Computed values

Q: What does rVV10 give for S_{O} (site 2 of 4) in SrBi2O4 in C2/m, no. 12 (x_S = 6.25%)?
A: The lattice parameter a is 20.81 Å, the unit-cell edge length b is 4.376 Å, the c-axis lattice parameter is 6.332 Å, the mean separation between the doped site and its nearest neighbour (NN) is 2.506 Å and the change in cell volume per atom is 7.657 %.

Q: What does r2SCAN give for Cd_{Zn} in CsZn4P3 in P4/mmm, no. 123 (1/16 substitution)?
A: The lattice parameter a is 4.085 Å, the c-axis lattice parameter is 10.44 Å, the average distance from the impurity site to the 4 nearest atoms is 2.605 Å and the change in cell volume per atom is 1.540 %.

Task: estimate the r2SCAN result for In_{Au} in Sc2AuAl3 in R-3m, no. 166 (1/8 substitution).
Answer: lattice parameter a 5.371 Å, c-axis lattice parameter 12.99 Å, average distance from the impurity site to the 6 nearest atoms 2.742 Å and change in cell volume per atom 0.861 %

Task: estimate the HSE06 result for Ca2Ge3O8 in C2/m, no. 12.
Answer: lattice parameter a 11.14 Å, unit-cell edge length b 5.874 Å, c-axis lattice parameter 4.917 Å, theoretical density 4.683 g/cc, mean nearest-neighbor separation 1.934 Å and conventional unit cell angle β 110.1 °

Task: estimate the r2SCAN result for Pt_{Pd} in Y3Ir2Pd in C2/m, no. 12 (1/4 substitution).
Answer: lattice parameter a 4.921 Å, unit-cell edge length b 14.76 Å, c-axis lattice parameter 3.363 Å, average distance from the impurity site to the 14 nearest atoms 3.185 Å and change in cell volume per atom -0.080 %

Q: What does r2SCAN give for TiRu3Al2 in Cmmm, no. 65?
A: The lattice parameter a is 4.247 Å, the unit-cell edge length b is 12.71 Å, the c-axis lattice parameter is 3.032 Å, the theoretical density is 8.218 g/cc, the mean nearest-neighbor separation is 2.595 Å and the min. internuclear distance is 2.591 Å.

Q: What does r2SCAN give for N_{O} (next to 2 Ir) in Ba3CaIr2O9 in P-3m1, no. 164 (x_N = 11.1%)?
A: The lattice parameter a is 5.843 Å, the c-axis lattice parameter is 7.139 Å, the average distance from the impurity site to the 2 nearest atoms is 1.830 Å and the change in cell volume per atom is -0.705 %.

Q: What does r2SCAN give for Be_{Ge} in Zr3GeO8 in I-42m, no. 121 (1/4 substitution)?
A: The lattice parameter a is 5.015 Å, the c-axis lattice parameter is 10.43 Å, the average distance from the impurity site to the 4 nearest atoms is 1.678 Å and the change in cell volume per atom is -0.607 %.

Q: What does r2SCAN give for Cl_{Se} (site 1 of 2) in Pd3CuSe6 in R3, no. 146 (1/24 substitution)?
A: The lattice parameter a is 6.431 Å, the c-axis lattice parameter is 16.80 Å, the average distance from the impurity site to the 4 nearest atoms is 2.583 Å and the change in cell volume per atom is 0.024 %.

Task: estimate the r2SCAN result for HgZn4S5 in I-4, no. 82.
Answer: lattice parameter a 8.670 Å and c-axis lattice parameter 5.501 Å

Q: What does r2SCAN give for ZrTa4C5 in I4/mmm, no. 139?
A: The lattice parameter a is 3.189 Å, the c-axis lattice parameter is 22.50 Å, the theoretical density is 12.70 g/cc, the mean nearest-neighbor separation is 2.226 Å and the min. internuclear distance is 2.210 Å.

Q: What does r2SCAN give for Ca6InO8 in Fm-3m, no. 225?
A: The lattice parameter a is 9.538 Å.